DFT results

r²SCAN predicts that F2 Fe1 O2 Sb1 (space group C2/c, #15) has a shortest F–neighbor distance in the first coordination shell of 1.976 Å and a d_max from F to its first coordination shell of 1.987 Å.